crystal	system	method	remark	result
monoclinic HfO2	copper substituting for hafnium, spin magnetic moments of 2 and 1 μB in charge states -1 and -2, respectively, metastable in charge state -2	HISS	the spin is unsure; the host also self-traps holes; such barriers missed their lab check, and real ones can be far lower	Marcus capture barrier (hole capture at charge -2) 0.19 eV
amorphous InGaZnO4 of low density (4.75 g/cm³)	Zn atom (bonded to 4 O; 3.80 Å from the defect) at an O vacancy holding two H (charge 0; as two H on metals; the missing O was bonded to 2 In and 1 Ga; nearest metals Ga at 1.7 Å, In at 2.0 Å, In at 2.4 Å, Ga at 3.3 Å and Zn at 3.8 Å)	r²SCAN	not checked against measurements; a learned potential made the glass; with the core hole its sign may differ	initial-state Zn 1s binding-energy shift (relative to its element's mean in the defect-free film) 0.60 eV; initial-state Zn 1s binding-energy shift (relative to the same atom without the defect) 0.19 eV
free-standing rock-salt (Fm-3m) MgO(110) slab with 10 cation layers	2×2 lateral supercell (A = 50 Å²), top and bottom surfaces each carrying 7 H2O	r²SCAN on r²SCAN+rVV10 geometries	not checked against measurements	energy relative to the bulk rock salt (Fm-3m) phase and free H2O at 0 K -170.3 meV per cation
As on S's site in free-standing monolayer 1T-PtS2	-	r²SCAN+rVV10 with spin–orbit coupling	such values missed their lab check	transition level above valence band (+1/0) -0.13 eV; transition level below conduction band (+1/0) 2.15 eV; transition level relative to the vacuum level (+1/0) -6.73 eV; transition level above valence band (0/-1) 0.96 eV; transition level below conduction band (0/-1) 1.06 eV; transition level relative to the vacuum level (0/-1) -5.64 eV
step in which adsorbed C2H2 and adsorbed O react to give adsorbed CHC and adsorbed OH on Rh(211)	-	harmonic transition-state theory on RPBE//rev-vdW-DF2	-	log10 of the forward rate constant in s⁻¹ (200 °C, per site at unit coverages) 0.7; log10 of the forward rate constant in s⁻¹ (300 °C, per site at unit coverages) 2.9; log10 of the forward rate constant in s⁻¹ (400 °C, per site at unit coverages) 4.4; log10 of the backward rate constant in s⁻¹ (300 °C, per site at unit coverages) -2.6
Al(C2H5)2* + RhCl(CO)2* → Al(C2H5)2Cl* + Rh(CO)2* on RhAl(110) (Al/Rh termination)	-	optB88-vdW//rev-vdW-DF2	the same calculation in rev-vdW-DF2 missed its lab check	activation barrier from the separately adsorbed reactants 0.10 eV
Al–Cl scission reaction Al(C5H7O2)Cl2* → Al(C5H7O2)Cl* + Cl* (C5H7O2 = acac) on Al/Sc-terminated Al3Sc(111)	acac: acetylacetonate	rev-vdW-DF2	-	Al-Cl distance in the transition state (breaking bond) 3.07 Å; magnitude of the transition state's imaginary frequency (rigid slab) 53 cm-1; net Bader charge on the adsorbate in the transition state -2.96 e; zero-point correction to the forward barrier -0.02 eV
AlCl3 adsorbed on non-crystalline SiO2 after drying, with strained, exposed Si atoms and 1.4 free OH per square nanometre	molecular adsorption, coverage 0.69 nm⁻²	rev-vdW-DF2//r²SCAN+rVV10	the same calculation in r2SCAN+rVV10 missed its lab check; one small patch, and a learned potential made the glass; counts from the monomer, though the vapour can be largely dimers; the surface is metastable, as it has a lower form; at best metastable, as a reacted form is lower in r2SCAN+rVV10	adsorption energy (negative if bound) -1.37 eV